DFT results

DFT (PBEsol) run on diffusion of the interstitial H along the Σ13 (510)[001] symmetric tilt grain boundary in rock-salt TiN (remark: not checked against measurements) finished: segregation energy relative to the same defect in bulk TiN (negative = favourable) = -2.76 eV